When the capture of a free electron by vapor-phase MnBr(CO) with dissociation to MnBr⁻ + CO is calculated with B2GP-PLYP-D3(BJ)//ωB97X-D3(BJ) (remark: not checked against measurements; spin-contaminated), the thermodynamic threshold (T = 0 K) is -1.15 eV.
When the Σ67 (337)[1-10] symmetric tilt grain boundary in fluorite CoSi2 is calculated with RPBE (remark: not checked against measurements; may include another fault beside the boundary; a lower structure may exist; may depend on the cell's size), the excess energy of the grain boundary per unit area is 0.849 J m-2.
We ran HSEsol on Na on Al's site in alpha-Al2O3 (R-3c) (in its lowest form at each charge) (remark: not checked against measurements) and found that its P_min (q = -2, EF at VBM), lowest principal value of the elastic dipole tensor Pij (P > 0 for expansion) is 2.8 eV, its elastic dipole P_mid (intermediate eigenvalue, positive for outward expansion of the crystal), charge -2, EF = VBM is 22.6 eV and its most positive principal value of the elastic dipole tensor for charge state -2, Fermi level pinned at the VBM (positive for an expansive defect) is 22.6 eV.
We ran transition-state theory on r2SCAN+rVV10 on the reaction C3H7O* → C3H6 + O* + H* at a full inhibitor layer of isopropanol (bound by iPrOH + OH* → C3H7O* + H2O; 5.0 per nm²) on amorphous HfO2 with 6.7 OH per 100 Å² of surface (cell footprint 1.19 nm²) (remark: this method missed its lab check on layers' densities and losses; a lower path may exist; one patch of a glass that a learned potential made; with estimated vibrations) and found that its forward Arrhenius parameter lg(A/s⁻¹) at 250 °C is 13.2 and its log10 of the forward rate constant in s⁻¹ at 250 °C is -4.5.
When W adatom on porous free-standing graphene lacking one six-atom ring, with 6 in-plane N atoms taking the place of the rim atoms is calculated with r2SCAN+rVV10 (remark: not checked against measurements; the atom falls into the opening, which then holds it; leaving the opening costs more), the Eb for penetration through the sheet, from the landing site is 0.00 eV.
When gaseous Ta(NEt)(NEt2)3 is calculated with PBE0-D3(BJ), the shortest center-to-ligand Ta-N distance is 1.769 angstrom, the longest Ta–N distance from central atom to ligand is 2.002 angstrom, the IAO charge on the central Ta is 1.37 e and the q(Ta) of the central atom from Bader analysis is 2.55 e.
We ran r2SCAN+rVV10//rev-vdW-DF2 on the sublimation 1/2 Cu2(C11H23N2O)2(s) → CuC11H23N2O(g) (C11H23N2O has SMILES CC(C)N=C([N-]C(C)C)OC(C)(C)C) (molecular crystal, space group Pbca, 4 formula units per primitive cell) (remark: the same calculation in rev-vdW-DF2 missed its lab check on differences between like compounds) and found that its sublimation energy excluding zero-point and thermal contributions is 332.8 kJ/mol and its enthalpy of sublimation at 298 K is 325.8 kJ/mol.
When gaseous SnMeBr3 (name: tribromo(methyl)tin) is calculated with ωB97M-V without VV10//ωB97X-D3(BJ) (remark: not checked against measurements), the orientationally averaged static electronic polarizability is 17.5 Å3.